BiMnO (R-3m) / r²SCAN / ΔH_f: -1.0 eV/atom
GaAlCo4La4 (C2) / HSE06 (remark: doubtful: it relaxed to a cell whose proportions differ from the given one's by over 8%) / ΔH_f: 0.0 eV/atom
ScSb2 (P4/nmm) / r²SCAN / ΔH_f: -0.6 eV/atom
SnMg3SSe3 (Cm) / GGA-PBEsol / ΔH_f: -1.1 eV/atom
PdAg2Ba (Cmcm) / GGA-PBEsol / ΔH_f: -0.3 eV/atom
FeCo2Pt5 (Cmmm) / r²SCAN / ΔH_f: -0.2 eV/atom
Ga2Zn2YNa (P-3m1) / optB88-vdW (remark: doubtful: it includes the strain energy of another functional's geometry) / ΔH_f: -0.3 eV/atom
BiAuRb2Cs3Sb (R3m) / PBEsol+D3 (remark: doubtful: it includes the strain energy of another functional's geometry) / ΔH_f: -0.4 eV/atom
CaRhAs (P42/mmc) / r²SCAN-L / ΔH_f: -0.4 eV/atom
BiGaSe2Te (P3m1) / LDA / ΔH_f: -0.3 eV/atom
CdCuZn2O4 (P2/m) / MACE-MPA-0 (machine-learned potential) / ΔH_f: -1.1 eV/atom
AlIn4As5 (Cm) / HSE06 / ΔH_f: -0.4 eV/atom
Ba4Sn2SO7 (C2/m) / r²SCAN+rVV10 / ΔH_f: -2.4 eV/atom
Sn4GeSi3 (Amm2) / HSE06 (remark: doubtful: it includes the strain energy of another functional's geometry) / ΔH_f: 0.1 eV/atom
HfPd2O6 (P-31m) / r²SCAN / ΔH_f: -1.6 eV/atom
In2AlP3 (Cmcm) / HSE06 (remark: doubtful: it includes the strain energy of another functional's geometry) / ΔH_f: -0.1 eV/atom